1. HCO(a) → CH(a) + O(a) on the Pt(111) facet: r²SCAN+rVV10//rev-vdW-DF2 (remark: not checked against measurements) surface reaction energy ΔE, each adsorbate in its own cell 0.00 eV
2. titanium solute at the Σ7 CSL symmetric tilt boundary (321)[-111] in fcc copper, A = 0.96 nm² per solute: PBEsol (remark: the same calculation in r2SCAN missed its lab check) E_seg at the most favorable segregation site, relative to a substitutional site in bulk Cu (negative if bound) -0.58 eV
3. rhodium (Fm-3m), self-supporting film (orientation (111), thickness 0.66 nm), thickness of 3 atomic planes: RPBE on rescaled r²SCAN geometries (remark: this method missed its lab check on elements' work functions) Φ 4.86 eV
4. amorphous InGaZnO4 cooled from the melt at 270 K/ps, 11 O atoms (those within 4 Å of the defect) at interstitial H (charge -1; as H on metal; nearest metals Zn at 1.6 Å, In at 1.8 Å, Zn at 3.0 Å, Ga at 3.2 Å and In at 3.3 Å): r2SCAN (remark: not checked against measurements; a learned potential made the glass; usually not the lowest form at this charge; includes a lasting rearrangement of the glass; without the cell's charged background, about 0.2 eV higher per unit of positive charge) initial-state contribution to the mean oxygen 1s binding-energy shift from the same atoms in the absence of the defect -0.12 eV
5. bare bixbyite In2O3(111) surface, reaction In* + 3 Htfac(g) → In vacancy holding 3 H + In(tfac)3(g) (tfac = trifluoroacetylacetonate) at a top In atom (originally bonded to 5 O), lateral cell area of 1.78 nm²: RPBE//r²SCAN+rVV10 (remark: r2SCAN+rVV10 missed its lab check on which materials etch) net reaction energy per atom removed -0.50 eV
6. 4H-SiC (P63mc), interstitial C, 4H polytype, charge -2, C1 symmetry, local vibrational mode: the 2nd highest of 2: r2SCAN fraction of the mode's kinetic energy on one C atom 1.47 Å from the defect C atom 0.43, proportion of the vibrational mode's kinetic energy localised on the carbon of the defect 0.31, kinetic energy distribution (KED) fraction for one silicon atom 1.70 Å from the defect's carbon 0.08, polar angle θ of the displacement relative to c (defect C) 53 degrees
7. gas-phase dissociative electron attachment e⁻ + AlH(OMe) → AlH⁻ + OCH3: ωB97M-V//ωB97X-D3(BJ) (remark: not checked against measurements) 0 K thermochemical threshold energy 3.18 eV
8. zinc oxide (P6_3mc), Ga substituting for Zn at the I1 intrinsic stacking fault on (0001), q = +1: HSE06 on r²SCAN geometries (remark: not checked against measurements) dopant segregation energy at the site closest to the fault plane, taken from the side of the polar fault with the lower dopant energy, negative values meaning segregation is favored 0.025 eV, dopant segregation energy at the most favorable site near the fault, taken from the side of the polar fault with the lower dopant energy, negative values meaning segregation is favored -0.005 eV
9. Ga2O3 (amorphous), Ga atom (with a share of the trapped electrons; neighbours O at 1.88, 1.96 and 1.99 Å; nearest metal Ga at 2.41 Å; 1.9 Å from the defect) at an O vacancy holding one H (charge -1; as H on metal; the missing O was bonded to 3 Ga; nearest metals Ga at 1.7 Å, Ga at 1.9 Å, Ga at 2.3 Å, Ga at 3.4 Å and Ga at 3.6 Å): LAK on r²SCAN geometries (remark: such values missed their lab check; a learned potential made the glass; metals trap two of the electrons, and in HSE06 such forms are almost never as stable as charge +1; the sign means little, as η is near 1) gallium-71 quadrupolar coupling C_Q -31.3 MHz, quadrupole asymmetry parameter η 0.90
10. aqueous half-reaction [MoOF2(OH)2]⁻ + H2O + H⁺ + e⁻ ⇌ [MoF2(OH)3(H2O)]⁻: ωB97M-V/SMD//B3LYP-D4 with no outer waters (remark: this method missed its lab check; the method's mean absolute error on like measurements is 0.49 V) standard electrode potential vs SHE -0.47 V
11. bare Au(111) surface, ordered monolayer of the phosphonic acid C12H27O3P (R-PO(OH)2 → RPO3* + H2, R = dodecyl), 3.43 molecules/nm², 1 per cell: rev-vdW-DF2 (remark: not checked against measurements; without the herringbone reconstruction) monolayer formation energy per molecule from the uncoated substrate and the vapor (negative values favorable) 0.33 eV, area-normalized reaction energy with respect to the uncoated substrate and the vapor (negative values favorable) 1.1 eV/nm², φ (uncoated substrate) 5.47 eV
12. (213) diplatinum silicide surface (I4/mmm), outer planes as cut: Si/Pt/Pt/Si at depths of 0.0/0.3/1.0/1.3 Å, axes: 4.0 × 4.0 × 6.0 Å: rev-vdW-DF2 (remark: not checked against measurements) workfunction 5.21 eV; vs measured: Pt2Si (I4/mmm): work function = 5.6 eV
13. alpha-tellurium dioxide, Ti interstitial: r2SCAN (remark: this charge state isn't settled) shortest Ti–O separation, defect charge +4 1.77 angstrom, shortest Ti–O separation, defect charge +2 1.82 angstrom, shortest Ti–O separation, defect charge 0 1.79 angstrom
14. α-AlF3(01-12) at its fivefold site, reaction Al* + 3 F* + pyridine(g) → Al vacancy + AlF3(py)(g) (py = pyridine) at a top Al atom (originally bonded to 5 F), 1.92 nm² cell: r²SCAN+rVV10 (remark: not checked against measurements) net reaction energy per atom removed 3.69 eV
15. rubidium interstitial in methylated silica glass (SiCOH) with two methyls per three silicon atoms, midgap Fermi level: r²SCAN+rVV10 on r²SCAN geometries (remark: not checked against measurements; the glass is a bond-switching model) thermodynamically stable charge state 1 e
16. Ag(111) with its terrace covered by 3.5 Cl per nm², etch step *AgCl + *Cl → AgCl2(g) (the Ag is an adatom, and takes Cl from the terrace), lateral cell area of 1.15 nm²: rev-vdW-DF2//r²SCAN+rVV10 (remark: not checked against measurements; its electronic state is in doubt; the open-shell product is less sure) ΔE_rxn (to separated products) 2.93 eV, desorption energy of the gaseous product from its lowest adsorbed form found 3.26 eV